First-principles data

According to DFT-r2SCAN, AgBaCaIrN (Imma, No. 74) ((001)-plane biaxial strain: -1%) has a d_max from Ag to its first coordination shell of 3.303 angstrom and a (001) out-of-plane strain of 0.954 %.

According to DFT-PBEsol, Al3As5BGa (R3m, No. 160) ((0001)-plane biaxial strain: -0.75%) has a lowest zone-center optical phonon frequency (negative if imaginary) of 45.60 cm⁻¹.

At the DFT-PBEsol level, scandium palladium silicide (Sc2PdSi2) (P4/mbm, No. 127) shows a lowest zone-center optical phonon frequency (negative if imaginary) of 93.90 cm⁻¹, a basal-plane ρe-ph at 300 K of 54.93 μΩ cm, a c-axis ρe-ph at 300 K of 29.81 μΩ cm, a λ of 0.308 and an electron mean free path at 300 K of 5.373 nm.

At the PET-OMAD-S (machine-learned potential) level, magnesium silver lead sulfide (MgAg2PbS4) (P-42m, No. 111) shows a K0 of 55 GPa.